Simulation summary

Li₃VO₄ in P2/c, uniaxially strained by -2% along [010] by DFT-LDA → orientationally averaged effective hole mass (harmonic average) 1.399 m_e